Substitutional P on the Si site (site 1 of 2) in SnSiC2 in P3m1 (site fraction 1/8) was studied in PET-OMat-S (machine-learned potential), where its energy of substitution equals 1.39 eV.
Substitutional Ge on the Ga site (next to 1 In and 3 Se) in In2Ga2SSe3 in P3m1 (biaxially strained by +1% in the ordered crystal's own (0001) plane, 1 out of 8) was studied in r²SCAN+rVV10, where its energy of substitution equals 1.66 eV.
Mo substituting for Nb in sulvanite Cu3NbSe4 in P-43m (1 in 4) was studied in DFT (PBEsol), where its energy of substitution equals 2.03 eV.
Substitutional Fe on the Si site in Mg2SnSiO6 in R3 (site fraction 1/4) was studied in DFT (PBEsol), where its energy of substitution equals 5.01 eV.
Substitutional B on the N site in cubic ZrN (site fraction 1/27) was studied in DFT (PBEsol), where its energy of substitution equals 2.81 eV.
Within PET-OMat-S (machine-learned potential), substitutional Hg on the In site (site 1 of 2) in In2Ga2Se3Te in P3m1 (site fraction 1/8) (remark: doubtful: it includes the strain energy of another functional's geometry) is found to have an energy of substitution of 1.07 eV.
Within DFT-LDA, substitutional O on the N site (next to 1 In and 5 Sc) in Sc4InN5 in C2/m (site fraction 1/15) (remark: doubtful: it includes the strain energy of another functional's geometry) is found to have an energy of substitution of -2.74 eV.
Within DFT-LDA, Sn substituting for Sb in a sheet of Bi2Sb2SeTe5 (1 in 4) (remark: doubtful: it includes the strain energy of another functional's geometry) is found to have an energy of substitution of 0.10 eV.
Substitutional Pb on the Zr site (next to 6 N) in HfZr2CN2 in P3m1 (site fraction 1/8) was studied in DFT (PBE) (remark: doubtful: it includes the strain energy of another functional's geometry), where its energy of substitution equals 6.56 eV.
Within DFT (PBEsol), substitutional Mo on the Ta site in Ba2RuTaO6 in Fm-3m (site fraction 1/4) is found to have an energy of substitution of 2.84 eV.
Within MACE-MPA-0 (machine-learned potential), substitutional In on the Ge site in a sheet of Al2PbGeI2 (site fraction 1/4) is found to have an energy of substitution of -0.03 eV.
Substitutional Bi on the Te site (next to 3 Nb) in NbWTe4 in P-6m2 (site fraction 1/16) was studied in rev-vdW-DF2, where its energy of substitution equals 1.16 eV.
Within DFT-LDA, substitutional W on the Na site in NaSn5 in P-421m (site fraction 1/4) (remark: doubtful: it includes the strain energy of another functional's geometry) is found to have an energy of substitution of 4.82 eV.
Within optB86b-vdW, substitutional Sb on the Se site (next to 2 Hf and 1 Zr) in HfZrS2Se2 in Pm (site fraction 1/8) (remark: doubtful: it includes the strain energy of another functional's geometry) is found to have an energy of substitution of 2.57 eV.
Substitutional Sc on the La site in CsCl-type LaHg (site fraction 1/16) was studied in DFT (PBE), where its energy of substitution equals 0.50 eV.
Within PET-OMat-S (machine-learned potential), substitutional P on the S site in O3-type NaCrS2 in R-3m (site fraction 1/14) is found to have an energy of substitution of 1.85 eV.
Within PET-OMAD-S (machine-learned potential), substitutional Cu on the Cd site in Zn3CdSe4 in P-43m (site fraction 1/4) is found to have an energy of substitution of 1.07 eV.
Within PET-MAD-S 1.6 (machine-learned potential), Nb substituting for Mo in MoGeSi in I4mm (1 in 9) is found to have an energy of substitution of -0.08 eV.
Within DFT (PBEsol), substitutional Zr on the Sc site (site 2 of 2) in YSc4InN6 in C2/m (site fraction 1/12) is found to have an energy of substitution of 0.01 eV.
Within DFT-LDA, substitutional Si on the Ga site (site 2 of 2) in In3Ga2Al3N8 in P3m1 (site fraction 1/6) (remark: doubtful: it includes the strain energy of another functional's geometry) is found to have an energy of substitution of -0.51 eV.
Substitutional C on the N site (next to 1 Al and 5 Sc) in Sc3AlN4 in I4/mmm (site fraction 1/16) was studied in DFT (PBE) (remark: doubtful), where its energy of substitution equals 3.73 eV.
Substitutional Cl on the B site in YB2C2 in C2/m (site fraction 1/12) was studied in MACE-MPA-0 (machine-learned potential), where its energy of substitution equals 4.82 eV.
Within DFT (PBEsol), substitutional Sn on the Sb site in Sc6FeSb2 in P-62m (site fraction 1/6) is found to have an energy of substitution of 0.62 eV.
Substitutional Ga on the Ge site (next to 4 Ge) in Ge3Si in P63mc (site fraction 1/24) was studied in PET-OMat-S (machine-learned potential), where its energy of substitution equals 0.20 eV.